Compound & Symmetry & Functional & Bulk modulus B [GPa] & experiment \\
\hline
Pd5CuAu3In & C2/m & r2SCAN & 162 & - \\
triclinic cupric tungstate & P1̄ & r2SCAN & 118 & bulk modulus 139 GPa \\
Hf₁₁N₁₅ & C2/m & r2SCAN & 204 & - \\
Ca₂NiAu & Pmma & r2SCAN & 50 & - \\
MoSn₁₅Ge₈Si₇As & P1 & r2SCAN & 57 & - \\
PdAs2 & Pa-3 & r2SCAN & 122 & - \\
Zn₂Sb₃I & C2/c & r²SCAN+rVV10 & 38 & - \\
Rb₂Sr₂TiNb₂O₁₀ & Ccc2 & r2SCAN & 86 & - \\
Be₂Al₃As₃Te₂ & Imm2 & r2SCAN & 68 & - \\
Sr₂₃HgZr₄O₃₂ & Amm2 & r2SCAN & 88 & - \\
NiFe₂Si₂O₈ & P2₁/c & r²SCAN+U & 135 & - \\
Sr3As8Te3 & P21/m & r²SCAN+rVV10 & 33 & - \\
Ti2NbWC4 & I-4m2 & r2SCAN & 311 & - \\
Mg₂Tc₃Ge & P6₃/mmc & PBEsol & 163 & - \\
LiSrAs & P6₃/mmc & r2SCAN & 43 & - \\
Li7Zn4GaN6 & C222 & r2SCAN & 121 & - \\